Calculations on CaNi4Sb2 (I4/mcm) with PBEsol yield an elastic constant C33 of 249.4 GPa, an elastic constant C44 of 44.94 GPa, a Poisson's ratio (Hill average) of 0.375, a longitudinal speed of sound in a polycrystal of 4.756 km/s, a transverse speed of sound in a polycrystal of 2.126 km/s and an elastic Debye temperature of 283.8 K.
With r²SCAN+SOC, we obtain for V8Ru (I4/mmm) a density of states within about 0.2 eV of the Fermi level of 1.202 states/eV per atom.
With r2SCAN, we obtain for terbium-site lanthanum (La_Tb) in TbB6 (Pm-3m) (on 1 of 4 sublattice sites) (remark: doubtful: the cells may be in different spin or electronic states, so their differences needn't come from the stated change) a density of states within about 0.4 eV of the Fermi level of 0.358 states/eV per atom, a spin polarisation near the Fermi level of -71.22 %, a net spin moment of the cell of 16.88 μB and a largest spin moment on one atom of 5.648 μB.
With OFR2, we obtain for CaAg4P2 (P42/mnm) a density of states within about 0.4 eV of the Fermi level of 0.172 states/eV per atom.
With PET-MAD-S 1.6 (machine-learned potential), we obtain for a neutral calcium monovacancy (V_Ca) in CaIrPtSi2 (P4/nmm) (30-atom supercell, referenced to the pure elements) a formation energy of 3.48 eV.
Calculations on Cs2NaTiF6 (Fm-3m) with SevenNet-l3i5 (machine-learned potential) (remark: without LO-TO splitting) yield a highest zone-center phonon frequency of 461 cm⁻¹.
With LDA, we obtain for a (1 1 0)-oriented Pb5SnS6 surface (P2/m) (3.6 Å slab) an ionization potential of 4.18 eV.
Calculations on the neutral palladium self-interstitial (Pd_i) in K2PdF6 (P-3m1) (27-atom supercell, referenced to the pure elements) with r²SCAN+rVV10 yield a formation energy of 2.27 eV.
With PBEsol, we obtain for arsenic-site silicon (Si_As) in ordered Cs1.5Na1.5As (R-3m) (on 1 of 8 sublattice sites) a net spin moment of the cell of 1.034 μB and a largest spin moment on one atom of 0.421 μB.
Calculations on a (0001) film of Ti3W4 (about 13 Å thick ({111} on the underlying cubic axes), with Ta for the outermost W) with MS-PBEl yield a density of states within about 0.2 eV of the Fermi level of 1.331 states/eV per atom.
Calculations on a neutral nitrogen monovacancy (V_N) (site 1 of 7) in Al8N7P (Cm) (calculated in a cell of 32 atoms) with HSE06 yield a calculated gap between filled and empty levels of 0.000 eV.
Calculations on rhodium-site cobalt (Co_Rh) in RhPtGe2 (Pmn21) (on 1 of 8 sublattice sites) with PBEsol yield a substitution energy of 0.82 eV.
Calculations on a neutral bromine monovacancy (V_Br) in ordered TiCl1.5Br1.5 (P-62m) (calculated in a cell of 24 atoms) with r²SCAN+rVV10 yield a calculated widest gap near the Fermi level of 1.092 eV and a calculated gap between filled and empty levels of 0.000 eV.
With PET-MAD-S 1.6 (machine-learned potential), we obtain for a neutral tantalum monovacancy (V_Ta) in TaRu5 (C2/c) (Ru-rich environment, 36 atoms per supercell) a formation energy of 2.94 eV.
With BEEF-vdW, we obtain for CsZnInCl6 (P312) (remark: doubtful) a hole mass (harmonic mean over directions) of 3.416 m_e.
Calculations on gold-site cadmium (Cd_Au) in BaAu2Sn (R-3m) (on 1 of 16 sublattice sites) with HSE12s yield a density of states within about 0.4 eV of the Fermi level of 0.321 states/eV per atom.